First-principles data

harmonic transition-state theory on r2SCAN+rVV10//rev-vdW-DF2 run on Si3H8* → SiH3SiH2* + SiH3* on Ni/Si-terminated NiSi(111) (remark: the same calculation in rev-vdW-DF2 missed its lab check on barriers) finished: log10 of the forward rate constant in s⁻¹ (200 °C) = 7.6, log10 of the forward rate constant in s⁻¹ (300 °C) = 8.2, log10 of the forward rate constant in s⁻¹ (400 °C) = 8.6, log10 of the backward rate constant in s⁻¹ (300 °C, per site at unit coverages) = -5.6, log10 of the reaction probability per collision from the gas (300 °C) = -3.1
harmonic transition-state theory on r2SCAN+rVV10//rev-vdW-DF2 run on the reaction cyclo[C(CH2CH3)CCHCHCH]* + O* → cyclo[C(CHCH3)CCHCHCH]* + OH* on Ru(10-15) (remark: the same calculation in rev-vdW-DF2 missed its lab check on barriers) finished: log10 of the forward rate constant in s⁻¹ (200 °C, per site at unit coverages) = 0.6, log10 of the forward rate constant in s⁻¹ (300 °C, per site at unit coverages) = 2.8, log10 of the forward rate constant in s⁻¹ (400 °C, per site at unit coverages) = 4.3, log10 of the backward rate constant in s⁻¹ (300 °C, per site at unit coverages) = 3.2
harmonic transition-state theory on r2SCAN+rVV10//rev-vdW-DF2 run on reaction Rh(acac)(CO)2* → Rh(CH3C(O)CHC(CH2)O)(CO)2* + H* on Rh(111), acac: acetylacetonate (remark: the same calculation in rev-vdW-DF2 missed its lab check on barriers; the slab's lower magnetic state isn't used) finished: log10 of the forward rate constant in s⁻¹ (200 °C) = 10.7, log10 of the forward rate constant in s⁻¹ (300 °C) = 11.1, log10 of the forward rate constant in s⁻¹ (400 °C) = 11.4, log10 of the backward rate constant in s⁻¹ (300 °C, per site at unit coverages) = 5.7, log10 of the reaction probability per collision from the gas (300 °C) = 0.0
harmonic transition-state theory on rev-vdW-DF2 run on SiHI* → SiI* + H* on the Si-terminated NiSi2(111) surface (remark: this method missed its lab check on barriers) finished: log10 of the forward rate constant in s⁻¹ (200 °C) = 10.4, log10 of the forward rate constant in s⁻¹ (300 °C) = 10.9, log10 of the forward rate constant in s⁻¹ (400 °C) = 11.2, log10 of the backward rate constant in s⁻¹ (300 °C, per site at unit coverages) = 8.8
harmonic transition-state theory on optB88-vdW//rev-vdW-DF2 run on the reaction CH3CH2CH2CH3* → CH3CH2CH2CH2* + H* on Si-terminated Mo3Si(110) (remark: the same calculation in rev-vdW-DF2 missed its lab check on barriers; the barrier may be too low, as DFT didn't follow the whole path) finished: log10 of the forward rate constant in s⁻¹ (200 °C) = 0.6, log10 of the forward rate constant in s⁻¹ (300 °C) = 2.5, log10 of the forward rate constant in s⁻¹ (400 °C) = 3.8, log10 of the backward rate constant in s⁻¹ (300 °C, per site at unit coverages) = 4.9, log10 of the reaction probability per collision from the gas (300 °C) = -9.2
harmonic transition-state theory on optB88-vdW//rev-vdW-DF2 run on surface reaction CH2CC* + O* ⟶ CHCC* + OH* on the Mo(111) slab (remark: the same calculation in rev-vdW-DF2 missed its lab check on barriers) finished: log10 of the forward rate constant in s⁻¹ (200 °C, per site at unit coverages) = 0.4, log10 of the forward rate constant in s⁻¹ (300 °C, per site at unit coverages) = 2.6, log10 of the forward rate constant in s⁻¹ (400 °C, per site at unit coverages) = 4.1, log10 of the backward rate constant in s⁻¹ (300 °C, per site at unit coverages) = 7.3
harmonic transition-state theory on RPBE//rev-vdW-DF2 run on decomposition of surface-bound CH3C(CH)OH to surface-bound CH3C(CH)O and hydrogen adatom on Ir(211) (remark: the barrier may be too low, as DFT didn't follow the whole path) finished: log10 of the forward rate constant in s⁻¹ (200 °C) = 9.7, log10 of the forward rate constant in s⁻¹ (300 °C) = 10.4, log10 of the forward rate constant in s⁻¹ (400 °C) = 10.8, log10 of the backward rate constant in s⁻¹ (300 °C, per site at unit coverages) = 4.6
harmonic transition-state theory on rev-vdW-DF2 run on decomposition of surface-bound CH3NC(CH3)NCH to surface-bound CH3NC(CH3)NC and hydrogen adatom on Cu(111) (remark: this method missed its lab check on barriers) finished: log10 of the forward rate constant in s⁻¹ (200 °C) = 5.0, log10 of the forward rate constant in s⁻¹ (300 °C) = 6.5, log10 of the forward rate constant in s⁻¹ (400 °C) = 7.6, log10 of the backward rate constant in s⁻¹ (300 °C, per site at unit coverages) = 6.7
harmonic transition-state theory on rev-vdW-DF2 run on CH3CHC* → CH2CHC* + H* on the Al-terminated RuAl(100) surface (remark: this method missed its lab check on barriers) finished: log10 of the forward rate constant in s⁻¹ (200 °C) = 0.9, log10 of the forward rate constant in s⁻¹ (300 °C) = 2.8, log10 of the forward rate constant in s⁻¹ (400 °C) = 4.2, log10 of the backward rate constant in s⁻¹ (300 °C, per site at unit coverages) = 1.7
harmonic transition-state theory on RPBE//rev-vdW-DF2 run on reaction Ru(tmm)(CO)3* → Ru(CH2C(CH)CH2)(CO)3* + H* on Ru/Si-terminated CsCl-type RuSi(110), tmm: trimethylenemethane (remark: the barrier may be too low, as DFT didn't follow the whole path; the reactant is unbound in this method, so this means little) finished: log10 of the forward rate constant in s⁻¹ (200 °C) = 1.0, log10 of the forward rate constant in s⁻¹ (300 °C) = 3.0, log10 of the forward rate constant in s⁻¹ (400 °C) = 4.4
harmonic transition-state theory on optB88-vdW//rev-vdW-DF2 run on reaction Si(CH3)(OCH(CH2N(CH3)2)(CH3))* → SiOCH(CH2N(CH3)2)(CH3)* + CH3* on Ni(111) (remark: the same calculation in rev-vdW-DF2 missed its lab check on barriers) finished: log10 of the forward rate constant in s⁻¹ (200 °C) = 1.7, log10 of the forward rate constant in s⁻¹ (300 °C) = 3.6, log10 of the forward rate constant in s⁻¹ (400 °C) = 5.0, log10 of the backward rate constant in s⁻¹ (300 °C, per site at unit coverages) = 7.0
harmonic transition-state theory on RPBE//rev-vdW-DF2 run on decomposition of adsorbed CCCCC to adsorbed CCCC and adsorbed atomic carbon on Al/Sc-terminated Al3Sc(111) finished: log10 of the forward rate constant in s⁻¹ (200 °C) = -3.9, log10 of the forward rate constant in s⁻¹ (300 °C) = -0.9, log10 of the forward rate constant in s⁻¹ (400 °C) = 1.2
harmonic transition-state theory on RPBE//rev-vdW-DF2 run on reaction Ta(N(CH3)2)2(NH)* → Ta(N(CH3)2)2N* + H* on N-terminated ε-TaN(10-11) finished: log10 of the forward rate constant in s⁻¹ (200 °C) = 4.2, log10 of the forward rate constant in s⁻¹ (300 °C) = 5.8, log10 of the forward rate constant in s⁻¹ (400 °C) = 6.8, log10 of the backward rate constant in s⁻¹ (300 °C, per site at unit coverages) = -1.6
harmonic transition-state theory on RPBE//rev-vdW-DF2 run on decomposition of adsorbed SiBrI to adsorbed SiBr and adsorbed I on the silicon-terminated (10-11) face of hexagonal MoSi2 (remark: the surface itself rearranges; the saddle has no imaginary mode on a rigid slab; the barrier may be too low, as DFT didn't follow the whole path) finished: log10 of the forward rate constant in s⁻¹ (200 °C) = 10.3, log10 of the forward rate constant in s⁻¹ (300 °C) = 10.7, log10 of the forward rate constant in s⁻¹ (400 °C) = 11.0, log10 of the backward rate constant in s⁻¹ (300 °C, per site at unit coverages) = 5.7
harmonic transition-state theory on r2SCAN+rVV10//rev-vdW-DF2 run on scission of SiF2I* into SiF2* and I* on the (011) face of IrSi terminated by Si (axes b < a < c) (remark: the same calculation in rev-vdW-DF2 missed its lab check on barriers) finished: log10 of the forward rate constant in s⁻¹ (200 °C) = 12.0, log10 of the forward rate constant in s⁻¹ (300 °C) = 12.0, log10 of the forward rate constant in s⁻¹ (400 °C) = 12.1, log10 of the backward rate constant in s⁻¹ (300 °C, per site at unit coverages) = 6.5
harmonic transition-state theory on rev-vdW-DF2 run on the reaction MoO2Cl* → MoO2* + Cl* on Si-terminated Mo5Si3(110) (remark: this method missed its lab check on barriers; the saddle is mainly another motion than the bond's breaking) finished: log10 of the forward rate constant in s⁻¹ (200 °C) = 6.0, log10 of the forward rate constant in s⁻¹ (300 °C) = 7.3, log10 of the forward rate constant in s⁻¹ (400 °C) = 8.2, log10 of the backward rate constant in s⁻¹ (300 °C, per site at unit coverages) = 6.2